We ran ωB97X-D3(BJ) on gaseous SnBrCl3 and found that its electric dipole magnitude is 0.54 D.

When gaseous Te(NH2)(NHtBu) (name: amido(tert-butylamido)tellurium) is calculated with ωB97M-V without VV10//ωB97X-D3(BJ), the permanent dipole moment (PDM) is 2.11 D.

We ran rev-vdW-DF2 on gaseous ZnC15H38N4Si2, the monomer of Zn2(C9H20N3)2(hmds)2 (C9H20N3 has SMILES CCN(CC)C(=[N-])N(CC)CC) (from the crystal with space group P-1, 2 formula units per primitive cell) and found that its magnitude of the molecular dipole is 2.72 D.

When gaseous Fe(acac)3 (name: tris(acetylacetonato)iron) is calculated with ωB97M-V without VV10//ωB97X-D3(BJ), the permanent dipole moment (PDM) is 0.84 D.

We ran ωB97X-D3(BJ) on gaseous HfBrI3 and found that its electric dipole magnitude is 0.33 D.

When gaseous Mo(Si(OH)3)2(MeCp)(CO)(NO) is calculated with ωB97X-D3(BJ), the electric dipole magnitude is 3.33 D.

We ran ωB97X-V on gaseous Ni(NH2)2Cl2 (remark: spin-contaminated; a species has a lower, rearranged form) and found that its electric dipole magnitude is 0.00 D.

When gaseous DyC21H33O12, the monomer of Dy2(C7H11O4)6 (C7H11O4 has SMILES CCOC(=O)C=C([O-])OCC) (from the crystal with space group P-1, 2 formula units per primitive cell) is calculated with rev-vdW-DF2 (remark: a free molecule wasn't fully relaxed), the magnitude of the molecular dipole is 0.32 D.

We ran rev-vdW-DF2 on gaseous Mg2(hmds)2(C4H9)2 (C4H9 has SMILES [CH2-]CCC) (from the crystal with space group C2/c, 2 formula units per primitive cell) and found that its magnitude of the molecular dipole is 0.42 D, its average magnesium–carbon bond length is 2.128 angstrom, its average magnesium–nitrogen bond length is 2.122 angstrom and its mean ligand-bridged Mg–Mg distance is 2.922 angstrom.

We ran ωB97X-D3(BJ) on gaseous MoH(O)(OSi(NH2)3)(acac)2 (acac: acetylacetonate) (remark: a species has a lower, rearranged form) and found that its electric dipole magnitude is 4.67 D.

We ran ωB97X-D3(BJ) on gaseous Sn(N(CH3)2)3(CH3) and found that its electric dipole magnitude is 1.09 D.

We ran ωB97X-D3(BJ) on gaseous WH3F3 and found that its electric dipole magnitude is 1.42 D.

When gaseous Pt(CH3S)(CH3)(cod) (cod: 1,5-cyclooctadiene) is calculated with ωB97X-D3(BJ), the electric dipole magnitude is 4.30 D.

We ran ωB97M-V without VV10//ωB97X-D3(BJ) on gaseous Co(CF3)(CO)3 (name: tricarbonyl(trifluoromethyl)cobalt) (remark: a ground state's spin is unsure) and found that its permanent dipole moment (PDM) is 3.82 D.

When gaseous Y(iPr)Cl2 (name: dichloro(isopropyl)yttrium) is calculated with ωB97M-V without VV10//ωB97X-D3(BJ), the permanent dipole moment (PDM) is 4.30 D.

We ran rev-vdW-DF2 on gaseous Ba(thd)2(thf)4 (from the crystal with space group C2/c, 2 formula units per primitive cell) and found that its magnitude of the molecular dipole is 0.38 D and its average barium–oxygen bond length is 2.764 angstrom.

We ran ωB97X-D3(BJ) on gaseous WO(CH3CH(CH3)O)F3 and found that its electric dipole magnitude is 4.69 D.

When gaseous Si(CH3)2(OCH3)2 is calculated with ωB97X-D3(BJ), the electric dipole magnitude is 0.35 D.

We ran ωB97M-V without VV10//ωB97X-D3(BJ) on gaseous Se(NH2)(NEt2) (name: amido(diethylamido)selenium) and found that its permanent dipole moment (PDM) is 2.17 D.

When gaseous Pt(SiHClCH3)(MeCp)(CH3)2 is calculated with ωB97X-D3(BJ), the electric dipole magnitude is 3.12 D.

We ran ωB97X-D3(BJ) on gaseous SiCl(N(CH3)2)3 and found that its electric dipole magnitude is 2.37 D.

When gaseous W(C12H21N2)2(NtBu)O (C12H21N2 has SMILES Cc1c(C(C)(C)C)n[n-]c1C(C)(C)C) (from the crystal with space group P-1, 4 formula units per primitive cell, hypothetical packing copied from the Mo analogue) is calculated with rev-vdW-DF2, the magnitude of the molecular dipole is 3.38 D, the average tungsten–oxygen bond length is 1.741 angstrom and the average tungsten–nitrogen bond length is 2.078 angstrom.

We ran ωB97X-D3(BJ) on gaseous RhH(Me-amd)I(CO)2 (Me-amd: N,N'-dimethylacetamidinate) and found that its electric dipole magnitude is 4.21 D.

When gaseous Zr2(hmds)2(NMe2)4Cl2 (from the crystal with space group C2/c, 2 formula units per primitive cell) is calculated with rev-vdW-DF2, the magnitude of the molecular dipole is 0.00 D, the average zirconium–chlorine bond length is 2.676 angstrom and the average zirconium–nitrogen bond length is 2.063 angstrom.

We ran rev-vdW-DF2 on gaseous Fe(C8H12ISi)2 (C8H12ISi has SMILES C[Si](C)(C)[c-]1ccc(I)c1) (from the crystal with space group P21/c, 4 formula units per primitive cell) and found that its magnitude of the molecular dipole is 2.63 D and its average iron–carbon bond length is 2.035 angstrom.

We ran ωB97X-D3(BJ) on gaseous Ni(CH3C(O)O)Cl and found that its electric dipole magnitude is 3.99 D.

We ran ωB97X-D3(BJ) on gaseous RuO(SiHCl2)F3 (remark: a species has a lower, rearranged form) and found that its electric dipole magnitude is 3.64 D.

We ran ωB97X-D3(BJ) on gaseous SnI2 and found that its electric dipole magnitude is 2.44 D.

We ran ωB97X-D3(BJ) on gaseous Ru(cyclo[CHCHCHCHN])F and found that its electric dipole magnitude is 3.08 D.

When gaseous Al2Ni(acac)4(OiPr)4 (from the crystal with space group Ccce, 2 formula units per primitive cell) is calculated with rev-vdW-DF2, the magnitude of the molecular dipole is 0.00 D, the average aluminum–oxygen bond length is 1.898 angstrom and the average nickel–oxygen bond length is 1.942 angstrom.

We ran rev-vdW-DF2 on gaseous Sc(C11H20NO2)3 (C11H20NO2 has SMILES COCCN=C(C)C=C([O-])C(C)(C)C) (from the crystal with space group P-1, 2 formula units per primitive cell, hypothetical packing copied from the Er analogue) and found that its magnitude of the molecular dipole is 2.35 D, its average scandium–oxygen bond length is 2.233 angstrom and its average scandium–nitrogen bond length is 2.309 angstrom.

When gaseous Zr(SiF3)F3 is calculated with ωB97X-D3(BJ) (remark: a species has a lower isomer), the electric dipole magnitude is 2.61 D.